Calculated properties

Crystal & Symmetry & System & Theory & Vacuum work function [eV] \\
\hline
SmMn2Si2 (0 0 1) surface & I4/mmm & terminated by Sm over Si & r2SCAN & 2.60 \\
Ba6NiPd (0001) surface & P-31c & terminated by 3 Ba over Pd & r2SCAN & 2.44 \\
Cu2CdSnTe2S2 & Fmm2 & (111) surface, ending in half a plane of S over Cd & r²SCAN+rVV10 & 4.91 \\
CeFe2Al10 (0 0 1) surface & Cmcm & terminated by CeAl4 over Al & r2SCAN & 3.91 \\
Sc2NiGeSi (2 0 -1) surface & C2/m & terminated by Sc over Si & r2SCAN & 3.20 \\
La2MgCo (0 0 1) surface & C2/m & terminated by La over Mg & r2SCAN & 2.86 \\
Ba2LaFe3O9 (01-12) surface & P-3m1 & terminated by a half layer of O over BaFeO and 2 O & r2SCAN & 4.31 \\
LaZn2AlGe & P4/nmm & (001) surface, ending in half a plane of Zn over Ge & r2SCAN & 4.08 \\
Ca2Au & Pnma & (101) surface, ending in CaAu over Ca & r2SCAN & 2.98 \\
Sc8Se (10-10) surface & P-62m & terminated by Sc2Se over Sc & r2SCAN & 3.30 \\
BaPd2Sb2 (0 0 1) surface & I4/mmm & terminated by a half layer of Ba over Sb & r²SCAN+rVV10 & 2.05 \\
TiMnIrGe (1 1 1) surface & F-43m & terminated by Mn over Ge & r2SCAN & 3.58 \\
Hf2Al4C5 (01-15) surface & R-3m & terminated by Al over 2 C & r2SCAN & 4.13 \\
RuPSe (0 0 1) surface & P2_1/c & terminated by P over Se & r2SCAN & 4.96 \\
CsCl-type YRh (1 1 1) surface & - & terminated by Rh over Y & r2SCAN & 3.84 \\
Ca5Au2 (1 1 0) surface & C2/c & terminated by Ca over Au & r2SCAN & 2.81 \\
Mg4IrPdSi2 (10-10) surface & P-6m2 & terminated by a half layer of Si over Mg2Pd & r2SCAN & 4.24 \\
Ba3Bi4O12 (1 1 0) surface & Im-3m & terminated by 4 O over O & r2SCAN & 7.59 \\
NbP (niobium phosphide) & I4_1md & (1 0 1)-oriented surface, terminated by a half layer of P over Nb & r2SCAN & 4.62 \\
Ba5Bi3 & P63/mcm & (10-11) surface, ending in half a plane of Ba over Bi, Ba, BaBi, Ba, Bi, 2 Ba and Bi & r²SCAN+rVV10 & 2.58 \\
Ba2LaCu2TaO8 & P4/mmm & (102) surface, ending in half a plane of LaO over O & r2SCAN & 4.45 \\
Sc6Se2S (0 0 1) surface & P2_1/c & terminated by Se over Sc & r2SCAN & 2.71 \\
beta-yttrium trialuminide (10-11) surface & - & terminated by Y over Al & r2SCAN & 3.66 \\
Pd3In7 (1 0 0) surface & Im-3m & terminated by Pd4In4 over Pd & r2SCAN & 4.25 \\